Computed values

Q: What does DFT (r2SCAN) give for barium gadolinium palladium oxide (BaGd₂PdO₅) in P4/mbm?
A: The formation enthalpy is -2.9 eV atom⁻¹.

Q: What does DFT (r2SCAN) give for the XPS In 3d signal of beta-indium(II) selenide (reference: indium, in space group 139)?
A: The binding energy below the valence band edge is 444.42 eV, the chemical shift of the core level is 0.52 eV, the initial-state BE shift is -0.27 eV and the core-hole screening contribution to the binding energy shift is 0.79 eV.

Task: estimate the DFT (r2SCAN) result for yttrium aluminum oxide (YAl₃O₆) in C2/c.
Answer: pressure shift rate of the highest-frequency vibrational mode 4.0 cm-1/GPa, Grüneisen parameter of the highest-frequency mode 0.77, lowest mode Grüneisen parameter γi, excluding modes below 50 cm-1 0.35 and K 170 GPa

Task: estimate the HSE06 with spin–orbit coupling result for electrons as charge carriers in SrSnSiS₄ in P2₁/m.
Answer: max. power factor/τ (T = 300 K) 11 ×10¹⁰ W/(m K² s), max. power factor/τ (T = 600 K) 21 ×10¹⁰ W/(m K² s) and max. power factor/τ (T = 900 K) 28 ×10¹⁰ W/(m K² s)

Q: What does DFT (r2SCAN) give for strontium gadolinium oxide (Sr₃Gd₄O₉) in R3?
A: The percent change in lattice parameter a per 1% change in volume is 0.33 and the percent c-axis strain at 1% volumetric strain is 0.34.

Q: What does r2SCAN+rVV10 give for Sr5Te4Se in I4/mmm (at 600 K)?
A: The intragrain lattice thermal conductivity along a for a grain size of 100 nm is 2.6 W m⁻¹ K⁻¹, the intragranular κ_lat along the b axis (grain size 100 nm) is 2.6 W m⁻¹ K⁻¹ and the lattice thermal conductivity along the c axis within a single 100 nm grain is 1.7 W m⁻¹ K⁻¹.

Task: estimate the r2SCAN+rVV10 result for Sr2Bi2Te5 in P-3m1.
Answer: lattice vibrational free energy at 50 K 15 meV per atom, lattice vibrational free energy at 100 K 6 meV per atom, lattice vibrational free energy at 200 K -26 meV per atom, lattice vibrational free energy at 298 K -70 meV per atom, lattice vibrational free energy at 600 K -251 meV per atom and lattice vibrational free energy at 1000 K -551 meV per atom

Q: What does DFT (r2SCAN) give for Ca2YBiO6 in R3 (at 300 K)?
A: The intragrain lattice thermal conductivity along a for a grain size of 100 nm is 4.5 W m⁻¹ K⁻¹, the intragranular κ_lat along the b axis (grain size 100 nm) is 4.5 W m⁻¹ K⁻¹ and the lattice thermal conductivity along the c axis within a single 100 nm grain is 4.1 W m⁻¹ K⁻¹.